Task: estimate the PBEsol on rescaled r²SCAN geometries result for the Cl interstitial (Cl_{i}) in MoP (P-6m2) (in 1 bar HCl + 1 bar H2, provided no compound precipitates) (remark: not checked against measurements).
Answer: log10 of the solubility in Cl atoms per host atom (100 °C) -103.1, log10 of the solubility in Cl atoms per host atom (400 °C) -59.7 and log10 of the solubility in Cl atoms per host atom (800 °C) -39.6

Task: estimate the G0W0@ωB97X-D3(BJ)//ωB97X-D3(BJ) result for gaseous Ru(C6H6)(chd) (name: (benzene)(1,3-cyclohexadiene)ruthenium) (remark: not checked against measurements).
Answer: binding energy of occupied level 19 (counted from the highest, with levels of like energy grouped) 16.4 eV, binding energy of occupied level 20 (counted from the highest, with levels of like energy grouped) 17.9 eV, binding energy of occupied level 21 (counted from the highest, with levels of like energy grouped) 18.8 eV, binding energy of occupied level 22 (counted from the highest, with levels of like energy grouped) 19.3 eV, binding energy of occupied level 23 (counted from the highest, with levels of like energy grouped) 20.0 eV and binding energy of occupied level 24 (counted from the highest, with levels of like energy grouped) 22.4 eV

Q: What does DFT-r2SCAN give for an O atom (bonded to 2 In and 2 Zn; 2.08 Å from the defect) at an O vacancy holding two H (charge +2; as one H on metal and a hydroxyl; the missing O was bonded to 1 In and 3 Zn; nearest metals Zn at 1.7 Å, In at 1.9 Å, Zn at 2.2 Å, Zn at 2.7 Å and In at 3.3 Å) in amorphous indium-zinc oxide (1:2 In:Zn) (remark: not checked against measurements; a learned potential made the glass; without the cell's charged background, about 0.2 eV higher per unit of positive charge; with the core hole its sign may differ)?
A: The initial-state O 1s binding-energy shift (relative to its element's mean in the defect-free film) is 0.13 eV and the initial-state O 1s binding-energy shift (relative to the same atom without the defect) is 0.21 eV.

Q: What does DFT-r2SCAN give for the 24 Ga atoms in amorphous gallium-zinc oxide (1:2 Ga:Zn) (defect-free, melt-quenched sample 7) (remark: not checked against measurements; a learned potential made the glass)?
A: The standard deviation over atoms of the initial-state Ga 1s shift is 0.30 eV, the lowest initial-state Ga 1s binding-energy shift (relative to their mean) is -0.48 eV and the highest initial-state Ga 1s binding-energy shift (relative to their mean) is 0.58 eV.

Q: What does ωB97M-V//ωB97X-D3(BJ) give for the gas-phase ion-pair formation e⁻ + AlMe(NMe2)2 → AlMe(NMe2)⁻ + NMe2⁺ (rearranged) + e⁻ (remark: not checked against measurements)?
A: The thermochemical threshold energy at 0 K is 8.69 eV.

Task: estimate the rev-vdW-DF2 result for TiF4 adsorbed on Si-terminated C54-TiSi2(111) precovered with 5.9 I per nm² (1.36 nm² cell) (remark: the layer has a lower arrangement that the search missed).
Answer: net Bader charge on the adsorbate -0.06 e, work function change on adsorption 0.06 eV and highest harmonic wavenumber of the adsorbate 767 cm-1

Task: estimate the DFT (LDA) result for antipolar Pbca-HfO2 with 6.25% of the host cations replaced by aluminum and 6.25% by tantalum (on a (001) polar-phase template at -2% epitaxial strain, in its own energetically favored orientation, one Hf28Al2Ta2O64 quasirandom configuration) (remark: not checked against measurements).
Answer: shortest edge of the pseudocubic cell 4.842 Å, middle edge of the pseudocubic cell 5.075 Å and longest edge of the pseudocubic cell 5.148 Å

Task: estimate the r²SCAN+rVV10 result for a (001)-oriented ferroelectric PbZr0.5Ti0.5O3 film (P4mm) sandwiched between short-circuited TiC(001) electrodes (17 cation planes thick, ending in PbO, ordered alloy, rock-salt TiC strained to fit the film, abrupt single-domain model) (remark: this method missed its lab check; the electrode is strained by up to 7.7%; a band edge is near the Fermi level in r2SCAN+rVV10, so carriers may spill into the film; includes any change in the interface's bonding).
Answer: change in the electron barrier on polarization switching (pointing away from the electrode minus toward it) 1.41 eV and effective screening length 0.087 Å

Task: estimate the DFT-HSE06 result for an interstitial C atom close to the interface between SiO2 and 4H-SiC(11-20) (in a-SiO2, 2.5 Å from interface 2, bonded to 2 O + 1 Si for q = +2 and 2 O + 1 Si for q = -2) (remark: one site in one model; includes a wider rearrangement of the stack; its rebonding leaves an atom further out short of a bond; this method missed its lab check).
Answer: effective correlation energy U (charge -1) 0.31 eV

Task: estimate the DFT-PBEsol result for a large monolayer island on the (100) surface of Ni (Fm-3m) (unreconstructed, Wulff shape at 0 K from the step along [010] and the step along [011]) (remark: the same calculation in r2SCAN+rVV10 missed its lab check).
Answer: ratio of the island's greatest width to its least 1.35, share of the island's perimeter (taken by the step along [010]) 6 % and share of the island's perimeter (taken by the step along [011]) 94 %

Task: estimate the HISS + one-dimensional multiphonon theory with HSE06 coupling result for Al on Si's site next to Zr on Si's site in α-quartz SiO2 (P3221) (net spin 1 μB at charge 0 and 0 μB at charge -1) (remark: the pair isn't bound at some charges; from an extrapolated curve; near or past the s-wave limit, so it only shows fast capture; depends on where the coupling is taken; such values missed their lab check badly, and real capture can be far faster).
Answer: direct multiphonon capture cross-section at 300 K (hole capture at charge -1) 1.1e-13 cm²

Q: What does rev-vdW-DF2 give for a bilayer of GaSe-type GaInS2 (S-In-Ga-S from the bottom) on GaSe in AbbA CaaC stacking (sites lettered from the bottom, anions in capitals, strained to a common lattice) (remark: not checked against measurements; sensitive to the choice of valence shells)?
A: The energy relative to AbbA BccB stacking is -1.72 meV per unit cell and the interlayer spacing between the facing atomic planes is 3.093 Å.